Relaxed structures from a DFT study of these cases:
- an As vacancy with added H near the interface of Al2O3 on Ga-terminated GaAs(001)
- an As vacancy near the interface of Al2O3 on Ga-terminated GaAs(001)

They can include metastable forms and reference structures, such as a clean host or a free molecule. Learned potentials proposed many of the starting structures, and made any amorphous part.

A periodic cell (Al56As47Ga56H3O95, charge -4), relaxed in r2SCAN:
257
Lattice="11.3358 0 0 0 11.3358 0 -0.0466 0.1965 31.2178" pbc="T T T"
Ga 8.64 8.732 0.131
O 1.743 4.085 0.232
Ga 2.576 8.829 0.237
Ga 8.18 2.763 0.285
Ga 0.138 11.26 0.327
Ga 5.811 5.518 0.353
Ga 5.264 0.482 0.486
Ga 2.863 2.911 0.992
As 9.839 4.299 1.389
As 1.262 7.151 1.472
As 7.078 7.277 1.503
As 4.108 10.058 1.706
As 9.894 10.054 1.735
As 1.352 1.324 1.924
As 6.965 1.454 1.872
As 4.372 4.442 1.967
Ga 8.45 5.711 2.93
Ga 11.196 2.924 3.011
Ga 5.588 8.578 3.018
Ga 2.693 5.848 3.058
Ga 11.293 8.522 3.056
Ga 8.446 0.029 3.203
Ga 5.691 2.948 3.348
Ga 2.778 11.325 3.314
As 1.313 4.33 4.445
As 9.839 7.106 4.447
As 9.831 1.532 4.543
As 4.152 7.213 4.503
As 6.989 9.939 4.522
As 4.186 1.489 4.63
As 7.121 4.408 4.596
As 1.309 9.902 4.603
Ga 11.235 5.704 5.92
Ga 5.558 5.761 5.931
Ga 8.412 8.502 5.924
Ga 11.218 0.044 5.953
Ga 2.692 2.915 5.961
Ga 8.434 2.904 6.015
Ga 2.745 8.535 6.016
Ga 5.597 11.366 6.001
As 4.148 4.319 7.349
As 1.291 1.461 7.371
As 6.999 1.468 7.395
As 9.843 4.315 7.401
As 1.3 7.111 7.38
As 6.975 7.137 7.372
As 9.808 9.943 7.355
As 4.158 9.965 7.398
Ga 5.527 2.863 8.794
Ga 11.202 2.85 8.827
Ga 2.727 5.708 8.799
Ga 8.379 5.705 8.816
Ga 11.215 8.531 8.814
Ga 5.58 8.56 8.821
Ga 2.695 11.356 8.814
Ga 8.407 11.364 8.808
As 4.123 1.435 10.208
As 1.305 4.278 10.18
As 6.958 4.259 10.205
As 4.13 7.146 10.204
As 9.78 7.137 10.23
As 1.269 9.958 10.247
As 7.002 9.966 10.225
As 9.793 1.424 10.256
Ga 2.665 2.828 11.606
Ga 5.542 5.701 11.603
Ga 11.218 5.691 11.597
Ga 5.578 11.381 11.646
Ga 8.304 2.788 11.689
Ga 2.697 8.538 11.671
Ga 8.418 8.583 11.705
Ga 11.126 11.295 11.761
As 4.056 4.292 12.944
As 9.809 4.246 12.968
As 1.252 7.093 13.048
As 6.944 7.122 13
As 4.17 9.956 13.038
As 1.279 1.449 13.069
As 6.915 1.388 13.166
As 9.648 10.008 13.263
Ga 8.488 5.765 14.342
Ga 5.406 2.9 14.393
Ga 2.612 5.574 14.43
Ga 2.831 0.123 14.461
Ga 11.15 2.86 14.488
Ga 5.471 8.431 14.49
Ga 11.188 8.537 14.5
Ga 7.817 11.117 15.037
H 6.43 9.274 15.413
As 6.97 4.354 15.587
As 9.765 1.347 15.817
As 4.014 6.949 15.807
As 1.539 9.906 15.775
As 9.705 7.164 15.916
As 4.069 1.601 16.01
As 1.186 4.279 15.965
Ga 8.244 2.854 16.928
Ga 0.177 0.141 17.006
Ga 6.048 0.338 17.025
Ga 5.676 5.721 17.104
Ga 0.025 6.036 17.348
Ga 2.768 8.339 17.416
Ga 8.037 8.544 17.523
Ga 2.314 2.73 17.556
O 6.631 7.08 17.945
O 1.035 7.626 17.896
O 6.926 1.864 17.982
H 5.033 4.64 18.141
O 1.228 1.265 18.2
O 8.742 3.696 18.489
O 11.181 10.38 18.489
O 4.956 11.076 18.518
O 4.276 8.334 18.607
O 11.292 5.055 18.937
Al -0.02 8.67 18.889
O 2.783 3.889 18.975
O 9.803 7.754 19.008
O 2.321 10.101 19.269
Al 7.583 2.486 19.538
Al 5.886 7.611 19.498
Al 1.126 11.341 19.564
Al 10.064 3.897 19.701
Al 3.978 9.741 19.66
Al 5.345 0.732 19.865
Al 4.43 4.04 19.967
Al 1.423 4.741 20.092
O 6.452 3.814 20.153
O 4.999 6.104 20.241
O 7.011 0.719 20.316
O 1.921 6.583 20.284
O 9.143 2.371 20.401
O 0.352 3.175 20.404
O 7.423 6.938 20.404
O 4.441 2.173 20.471
Al 8.995 7.657 20.547
O 6.146 9.251 20.465
O 0.222 8.705 20.69
Al 7.285 5.247 20.821
O 10.954 11.353 20.805
O 9.107 4.957 20.9
O 1.923 0.937 21.038
Al 3.519 6.724 20.984
O 4.408 10.999 21.045
O 3.833 8.475 21.124
O 8.841 9.363 21.082
O 3.176 4.633 21.233
Al 7.412 10.473 21.158
Al 9.778 1.163 21.386
Al 0.649 7.102 21.429
Al 3.55 1.116 21.63
Al 10.496 9.831 21.572
Al 0.951 2.232 21.716
O 0.401 5.308 21.705
O 10.003 7.178 22.059
Al 5.076 9.301 22.129
O 8.626 0.24 22.242
Al 10.073 5.299 22.402
O 6.814 5.263 22.55
O 10.808 1.854 22.677
O 6.523 10.342 22.819
O 2.115 2.882 22.872
O 3.569 6.576 22.879
Al 2.978 4.546 22.995
O 6.048 7.903 23.022
O 1.109 7.702 23.06
O 6.717 2.165 23.237
O 4.025 0.905 23.341
Al 5.412 6.217 23.285
O 10.781 9.732 23.339
O 9.071 3.901 23.351
Al 7.281 3.844 23.505
O 3.762 9.466 23.545
O 4.64 4.41 23.592
Al 7.68 0.381 23.727
Al 10.711 7.667 23.812
Al 2.718 7.961 23.76
Al 9.879 2.496 24.026
Al 7.139 8.92 24.048
O 10.669 5.875 24.051
Al 5.345 1.682 24.207
O 1.534 0.757 24.274
Al 3.106 10.959 24.376
Al 0.414 10.741 24.454
Al 1.566 2.662 24.609
O 2.065 4.54 24.585
O 8.245 10.241 24.59
O 8.805 7.857 24.665
O 8.774 1.438 24.839
O 11.184 3.132 25.001
O 1.799 9.761 24.993
O 5.3 6.324 25.052
O 6.42 0.556 25.171
O 6.821 4.244 25.155
Al 5.003 4.497 25.366
Al 10.905 4.854 25.412
O 4.674 2.686 25.471
O 2.396 7.257 25.477
Al 9.514 9.431 25.467
O 11.056 8.221 25.567
O 6.114 9 25.597
O 10.636 10.835 25.808
O 3.999 11.446 25.876
Al 2.282 5.537 26.031
Al 1.374 8.531 26.196
O 9.41 5.163 26.332
Al 5.862 7.375 26.307
Al 5.652 10.577 26.326
Al 7.799 1.198 26.393
O 2.049 2.359 26.37
Al 8.979 7.149 26.47
Al 3.715 1.765 26.568
Al 7.613 4.614 26.705
O 3.792 4.911 26.654
O 0.655 5.298 26.751
O 7.353 6.551 26.782
O 7.932 2.826 27.036
O 8.898 8.963 27.067
Al 10.549 11.134 27.536
O 6.685 0.205 27.578
O 4.647 7.279 27.584
O 2.101 9.066 27.738
O 9.086 0.731 27.78
Al 0.876 2.345 27.755
O 6.084 4.572 27.813
O 4.826 9.891 27.808
O 0.711 0.602 28.007
O 10.686 3.199 27.979
O 9.954 6.963 27.97
Al 10.417 5.225 28.088
O 4.36 1.718 28.186
Al 4.544 5.581 28.269
Al 9.027 2.695 28.424
Al 3.758 8.584 28.37
O 11.02 9.747 28.493
Al 9.66 8.599 28.738
Al 4.839 11.357 28.746
O 8.652 4.557 28.753
Al 1.432 10.392 28.909
O 1.879 2.883 29.096
O 3.062 5.423 29.119
Al 7.698 11.505 29.195
Al 6.979 4.894 29.308
O 3.03 11.336 29.264
Al 3.15 1.762 29.515
O 0.125 5.383 29.554
O 5.708 6.067 29.747
O 8.427 9.901 29.669
Al 1.732 4.615 29.785
O 8.29 1.883 29.862
O 3.521 8.528 30.046
O 6.013 11.486 30.058
H 10.789 0.966 30.401
O 9.765 7.779 30.423
O 1.19 10.163 30.687
O 6.909 4.231 30.926
O 3.952 1.998 31.037
Ga 10.835 6.302 31.113

A periodic cell (Al56As47Ga56H3O95, charge -3, net moment 1 μB), relaxed in r2SCAN:
257
Lattice="11.3358 0 0 0 11.3358 0 -0.0466 0.1965 31.2178" pbc="T T T"
Ga 8.639 8.719 0.129
O 1.736 4.05 0.248
Ga 8.189 2.744 0.277
Ga 5.821 5.479 0.34
Ga 2.573 8.792 0.254
Ga 0.141 11.225 0.337
Ga 5.27 0.464 0.508
Ga 2.863 2.887 1.013
As 9.857 4.269 1.375
As 1.268 7.106 1.477
As 7.088 7.246 1.485
As 4.116 10.031 1.706
As 9.9 10.021 1.744
As 1.363 1.285 1.932
As 6.986 1.433 1.876
As 4.388 4.414 1.967
Ga 8.481 5.692 2.903
Ga 11.209 2.892 2.995
Ga 11.319 8.495 3.05
Ga 5.609 8.555 2.998
Ga 2.721 5.827 3.054
Ga 8.468 11.347 3.207
Ga 5.72 2.931 3.34
Ga 2.806 11.302 3.311
As 1.345 4.294 4.431
As 9.868 7.08 4.44
As 9.866 1.499 4.542
As 4.192 7.182 4.491
As 7.014 9.907 4.517
As 4.225 1.465 4.621
As 7.16 4.391 4.579
As 1.342 9.875 4.596
Ga 2.745 2.904 5.942
Ga 11.289 5.689 5.893
Ga 5.614 5.75 5.915
Ga 8.457 8.487 5.91
Ga 11.27 11.367 5.938
Ga 8.487 2.895 5.987
Ga 2.797 8.516 5.989
Ga 5.648 11.352 5.983
As 4.207 4.308 7.329
As 9.865 9.93 7.334
As 1.357 1.443 7.354
As 7.06 1.457 7.366
As 9.903 4.298 7.374
As 1.365 7.087 7.353
As 7.031 7.119 7.366
As 4.216 9.94 7.377
Ga 5.603 2.86 8.758
Ga 11.289 2.86 8.787
Ga 2.796 5.698 8.778
Ga 8.448 5.689 8.78
Ga 5.632 8.538 8.806
Ga 11.284 8.516 8.767
Ga 2.788 11.352 8.774
Ga 8.479 11.365 8.771
As 4.204 1.429 10.17
As 9.876 1.443 10.208
As 1.38 4.273 10.166
As 7.026 4.257 10.182
As 4.2 7.12 10.206
As 9.857 7.111 10.177
As 1.382 9.921 10.186
As 7.065 9.967 10.183
Ga 2.762 2.822 11.568
Ga 8.428 2.849 11.645
Ga 5.621 5.688 11.611
Ga 11.289 5.693 11.569
Ga 8.461 8.54 11.607
Ga -0.013 11.357 11.607
Ga 5.648 11.373 11.601
Ga 2.783 8.514 11.676
As 1.381 1.448 13.035
As 4.149 4.235 12.951
As 9.903 4.275 12.986
As 1.334 7.045 13.039
As 7.047 7.113 12.988
As 9.946 9.912 12.99
As 4.258 9.971 13.017
As 7.008 1.437 13.084
Ga 2.908 0.115 14.438
Ga 2.583 5.412 14.426
Ga 8.614 5.81 14.393
Ga 5.585 8.462 14.443
Ga 8.507 11.291 14.383
Ga 5.508 2.898 14.459
Ga 11.297 2.894 14.467
Ga 11.294 8.474 14.519
H 7.695 10.29 15.302
As 7.022 4.436 15.62
As 4.024 6.924 15.584
As 9.854 1.404 15.797
As 1.605 9.908 15.75
As 9.581 7.438 15.93
As 4.162 1.541 16.033
As 1.104 4.334 16.033
Ga 6.487 9.179 16.579
Ga 8.151 2.77 16.9
Ga 5.693 5.963 17.018
Ga 0.19 11.411 16.989
Ga 2.844 8.215 17.237
Ga 5.798 0.142 17.361
Ga 2.275 2.727 17.521
Ga 10.954 6.519 17.723
O 6.471 7.605 17.726
O 6.904 1.697 17.939
O 1.169 7.699 17.933
O 1.211 1.257 18.166
H 5.08 5.102 18.174
O 8.588 3.617 18.472
O 11.076 10.436 18.495
O 4.125 8.433 18.611
O 4.546 11.164 18.785
O 11.138 5.039 18.86
O 2.746 3.778 19.081
O 10.274 7.663 19.133
Al 0.426 8.875 19.076
O 1.977 10.011 19.425
Al 7.428 2.433 19.523
Al 5.941 7.807 19.461
Al 0.958 0.128 19.596
Al 9.876 3.908 19.692
Al 3.664 9.698 19.779
Al 1.213 4.761 19.992
Al 4.314 3.733 20.103
O 6.229 3.793 20.067
O 7.532 6.998 20.083
Al 5.166 0.579 20.191
O 0.21 3.163 20.323
O 5.223 6.358 20.347
O 1.922 6.493 20.331
O 6.875 0.679 20.352
O 8.966 2.383 20.442
Al 9.108 7.628 20.443
O 6.097 9.324 20.493
Al 6.975 5.407 20.696
O 4.346 2.06 20.75
O 8.951 5.003 20.845
O 10.841 11.382 20.808
O 0.29 8.769 20.889
O 1.794 0.986 21.025
Al 3.581 6.639 21
O 8.841 9.338 20.986
O 3.727 8.436 21.173
Al 7.403 10.438 21.197
O 3.446 4.698 21.304
O 4.159 10.904 21.286
Al 9.681 1.195 21.396
Al 0.625 7.083 21.474
O 0.295 5.267 21.635
Al 10.443 9.853 21.62
Al 0.851 2.313 21.684
Al 3.319 1.118 21.87
O 9.975 7.172 22.049
O 8.587 0.19 22.245
Al 4.979 9.304 22.187
Al 9.948 5.297 22.354
O 6.735 5.29 22.484
O 10.74 1.906 22.65
O 2.155 2.835 22.799
O 6.48 10.336 22.841
O 3.576 6.532 22.941
Al 3.073 4.528 23.033
O 6.012 7.911 23.041
O 1.084 7.619 23.125
O 6.678 2.152 23.238
O 9 3.9 23.303
Al 5.408 6.225 23.342
O 10.73 9.718 23.387
O 3.975 0.893 23.504
Al 7.207 3.862 23.452
O 3.716 9.414 23.638
Al 7.639 0.367 23.743
O 4.689 4.348 23.692
Al 10.665 7.631 23.828
Al 2.694 7.897 23.801
Al 9.821 2.524 24.022
O 10.612 5.834 24.013
Al 7.102 8.914 24.078
O 1.494 0.738 24.253
Al 5.341 1.697 24.268
Al 0.381 10.725 24.486
Al 3.083 10.906 24.495
Al 1.553 2.63 24.597
O 2.072 4.487 24.557
O 8.216 10.229 24.599
O 8.783 7.845 24.665
O 8.752 1.426 24.827
O 11.169 3.126 24.963
O 6.864 4.259 25.137
O 5.316 6.313 25.103
O 1.746 9.767 25.086
O 6.403 0.538 25.193
Al 10.895 4.845 25.386
Al 5.059 4.479 25.467
O 2.372 7.227 25.508
Al 9.491 9.422 25.468
O 4.736 2.668 25.584
O 11.022 8.174 25.591
O 6.102 8.989 25.633
O 10.598 10.825 25.825
Al 2.273 5.497 26.019
O 3.978 11.413 25.975
Al 1.337 8.489 26.244
O 9.42 5.154 26.326
Al 7.791 1.181 26.4
O 2.043 2.334 26.361
Al 5.877 7.367 26.357
Al 5.648 10.562 26.378
Al 8.996 7.142 26.476
Al 3.714 1.753 26.621
Al 7.644 4.606 26.699
O 3.766 4.891 26.672
O 0.649 5.267 26.724
O 7.374 6.543 26.812
O 7.929 2.811 27.026
O 8.887 8.947 27.074
O 6.691 0.192 27.596
O 4.639 7.258 27.607
Al 10.54 11.121 27.551
O 9.085 0.728 27.786
Al 0.873 2.321 27.758
O 6.064 4.563 27.763
O 2.095 9.023 27.778
O 4.839 9.861 27.863
O 0.71 0.579 28.013
O 10.684 3.179 27.967
O 9.972 6.947 27.972
Al 10.421 5.203 28.075
O 4.346 1.696 28.243
Al 4.518 5.563 28.28
Al 9.025 2.669 28.413
Al 3.756 8.555 28.405
O 11.014 9.727 28.494
O 8.636 4.537 28.722
Al 9.653 8.582 28.738
Al 4.811 11.329 28.794
Al 1.419 10.361 28.925
O 1.868 2.857 29.106
O 3.049 5.399 29.146
Al 7.688 11.494 29.208
Al 6.961 4.855 29.277
O 3.009 11.307 29.301
O 0.119 5.349 29.548
Al 3.127 1.734 29.555
O 5.696 6.021 29.736
O 8.421 9.895 29.681
Al 1.72 4.586 29.802
O 8.29 1.869 29.862
O 3.54 8.491 30.083
O 6.009 11.471 30.081
H 10.794 0.933 30.412
O 9.754 7.773 30.413
O 1.176 10.114 30.702
O 6.91 4.197 30.903
O 3.947 1.971 31.066
Ga 10.816 6.288 31.095

A periodic cell (Al56As47Ga56H3O95, charge -2), relaxed in r2SCAN:
257
Lattice="11.3358 0 0 0 11.3358 0 -0.0466 0.1965 31.2178" pbc="T T T"
O 1.719 4.085 0.24
Ga 8.651 8.7 0.158
Ga 2.571 8.826 0.228
Ga 8.151 2.744 0.27
Ga 5.78 5.508 0.33
Ga 0.118 11.256 0.315
Ga 5.253 0.471 0.479
Ga 2.845 2.902 0.978
As 9.798 4.297 1.387
As 1.245 7.161 1.474
As 7.043 7.271 1.492
As 4.084 10.061 1.705
As 9.87 10.064 1.741
As 1.313 1.338 1.916
As 6.938 1.461 1.877
As 4.343 4.445 1.956
Ga 8.432 5.738 2.931
Ga 11.189 2.962 3.008
Ga 5.579 8.604 3.017
Ga 2.664 5.842 3.052
Ga 11.265 8.532 3.061
Ga 8.413 0.041 3.211
Ga 5.666 2.962 3.342
Ga 2.751 11.344 3.304
As 9.805 1.563 4.519
As 1.288 4.351 4.461
As 9.813 7.125 4.455
As 4.123 7.23 4.475
As 6.954 9.959 4.543
As 4.161 1.506 4.621
As 7.096 4.433 4.577
As 1.283 9.924 4.592
Ga 11.208 0.091 5.937
Ga 11.219 5.742 5.933
Ga 5.546 5.798 5.917
Ga 8.396 8.534 5.93
Ga 5.563 0.067 6.013
Ga 2.687 2.938 5.96
Ga 8.428 2.95 6.002
Ga 2.733 8.572 6.004
As 4.136 4.36 7.332
As 9.793 9.993 7.335
As 1.276 1.499 7.37
As 6.99 1.511 7.374
As 9.825 4.354 7.409
As 1.29 7.155 7.374
As 6.953 7.176 7.372
As 4.115 10.008 7.416
Ga 2.661 0.075 8.844
Ga 8.398 0.075 8.793
Ga 5.53 2.915 8.776
Ga 11.199 2.897 8.827
Ga 2.723 5.755 8.788
Ga 8.364 5.759 8.818
Ga 5.549 8.597 8.823
Ga 11.204 8.591 8.805
As 4.121 1.492 10.193
As 9.782 1.472 10.246
As 1.3 4.332 10.169
As 6.942 4.317 10.2
As 4.106 7.19 10.209
As 9.766 7.201 10.222
As 6.985 10.014 10.2
As 1.218 10.009 10.282
Ga 5.564 0.081 11.625
Ga 2.673 2.896 11.595
Ga 5.53 5.756 11.611
Ga 11.222 5.758 11.584
Ga 8.326 2.873 11.658
Ga 2.679 8.588 11.68
Ga 8.368 8.632 11.704
Ga 11.093 11.386 11.801
As 9.824 4.31 12.956
As 4.041 4.362 12.957
As 6.924 7.172 13.015
As 4.174 9.992 13.025
As 1.306 1.502 13.061
As 6.9 1.487 13.1
As 1.231 7.156 13.056
As 9.596 10.044 13.296
Ga 8.493 5.818 14.332
Ga 2.842 0.143 14.447
Ga 5.408 2.965 14.389
Ga 11.211 2.948 14.458
Ga 2.645 5.684 14.461
Ga 5.449 8.478 14.522
Ga 11.167 8.571 14.542
Ga 7.937 11.4 14.942
H 6.394 9.331 15.437
As 6.967 4.416 15.568
As 9.836 1.467 15.832
As 1.532 9.942 15.758
As 3.972 7.078 15.883
As 9.714 7.169 15.939
As 4.132 1.595 15.986
As 1.258 4.301 15.962
Ga 8.272 2.953 16.911
Ga 0.202 0.163 17.001
Ga 6.136 0.371 16.98
Ga 5.65 5.774 17.084
Ga 0.07 6.025 17.348
Ga 2.368 2.718 17.568
Ga 2.707 8.519 17.597
Ga 8.034 8.538 17.556
O 7.022 1.846 17.915
O 0.995 7.654 17.913
O 6.675 7.062 17.961
H 5.041 4.66 18.087
O 1.294 1.234 18.191
O 8.761 3.728 18.491
O 11.236 10.367 18.477
O 5.076 11.086 18.455
O 4.344 8.302 18.628
O -0.022 5.056 18.937
Al 11.223 8.652 18.881
O 2.816 3.893 18.96
O 9.703 7.774 19.006
O 2.439 10.032 19.145
Al 7.619 2.464 19.513
Al 5.892 7.559 19.505
Al 1.193 11.275 19.538
Al 10.095 3.886 19.7
Al 4.115 9.703 19.693
Al 5.356 0.751 19.834
Al 4.444 4.059 19.972
O 6.474 3.787 20.117
Al 1.445 4.729 20.106
O 4.977 6.046 20.229
O 7.024 0.73 20.291
O 1.929 6.58 20.281
O 9.188 2.337 20.351
O 0.389 3.157 20.389
O 7.399 6.904 20.441
O 4.446 2.182 20.454
O 6.128 9.244 20.455
Al 8.963 7.643 20.583
O 0.202 8.683 20.666
Al 7.309 5.199 20.826
O 10.972 11.316 20.799
O 9.123 4.926 20.905
O 1.948 0.878 21.005
Al 3.519 6.704 20.998
O 4.421 11.016 20.988
O 3.856 8.455 21.14
O 8.825 9.35 21.103
O 3.152 4.611 21.233
Al 7.404 10.478 21.16
Al 9.792 1.134 21.368
Al 0.65 7.085 21.423
Al 3.567 1.114 21.622
Al 10.491 9.809 21.582
Al 0.965 2.18 21.69
O 0.403 5.293 21.699
O 9.998 7.157 22.066
O 8.622 0.238 22.232
Al 5.102 9.239 22.175
Al 10.081 5.271 22.411
O 6.814 5.212 22.546
O 10.819 1.83 22.658
O 6.525 10.315 22.819
O 2.134 2.822 22.855
O 3.579 6.554 22.882
Al 2.976 4.502 22.993
O 6.074 7.861 23.033
O 1.112 7.682 23.052
O 6.72 2.123 23.244
O 4.038 0.86 23.329
Al 5.418 6.174 23.292
O 10.783 9.702 23.344
O 9.076 3.866 23.352
Al 7.287 3.801 23.51
O 4.638 4.379 23.588
O 3.78 9.427 23.555
Al 7.69 0.355 23.734
Al 10.718 7.639 23.818
Al 2.717 7.931 23.769
Al 9.887 2.458 24.017
O 10.673 5.845 24.059
Al 7.166 8.877 24.065
Al 5.349 1.635 24.212
O 1.54 0.717 24.272
Al 3.114 10.923 24.371
Al 0.421 10.703 24.463
Al 1.566 2.618 24.602
O 2.062 4.492 24.576
O 8.261 10.211 24.586
O 8.801 7.826 24.683
O 8.782 1.408 24.847
O 11.186 3.095 24.999
O 1.808 9.717 24.986
O 5.302 6.286 25.057
O 6.43 0.52 25.184
O 6.817 4.205 25.156
Al 4.997 4.459 25.364
Al 10.897 4.816 25.419
O 4.668 2.65 25.463
O 2.389 7.215 25.477
Al 9.52 9.401 25.482
O 11.058 8.191 25.575
O 6.125 8.965 25.603
O 10.647 10.8 25.822
O 4.005 11.413 25.872
Al 2.275 5.494 26.023
Al 1.378 8.496 26.199
O 9.406 5.133 26.348
Al 5.858 7.342 26.311
Al 5.653 10.54 26.328
Al 7.799 1.169 26.402
O 2.045 2.322 26.371
Al 8.973 7.12 26.486
Al 3.712 1.732 26.564
Al 7.606 4.581 26.701
O 3.785 4.872 26.654
O 0.652 5.257 26.759
O 7.348 6.518 26.795
O 7.935 2.796 27.049
O 8.904 8.937 27.085
Al 10.547 11.099 27.549
O 4.633 7.247 27.58
O 6.678 11.508 27.597
O 2.095 9.04 27.743
O 9.078 0.69 27.804
Al 0.874 2.317 27.756
O 6.081 4.54 27.818
O 4.824 9.859 27.812
O 0.707 0.574 28.021
O 10.685 3.172 27.998
O 9.941 6.931 27.995
Al 10.408 5.192 28.102
O 4.359 1.691 28.185
Al 4.537 5.548 28.259
Al 9.025 2.668 28.438
Al 3.753 8.555 28.372
O 11.014 9.721 28.525
Al 4.85 11.332 28.739
O 8.656 4.524 28.784
Al 9.663 8.564 28.757
Al 1.433 10.372 28.911
O 1.872 2.856 29.106
O 3.073 5.384 29.139
Al 7.7 11.465 29.202
Al 6.977 4.879 29.305
O 3.037 11.307 29.273
Al 3.149 1.735 29.508
O 0.116 5.371 29.579
O 5.713 6.064 29.737
O 8.417 9.846 29.704
Al 1.727 4.59 29.785
O 8.286 1.853 29.879
O 3.511 8.496 30.052
O 6.009 11.46 30.071
H 10.76 0.953 30.394
O 9.778 7.733 30.467
O 1.183 10.163 30.7
O 6.887 4.221 30.929
O 3.934 1.981 31.043
Ga 10.855 6.265 31.141
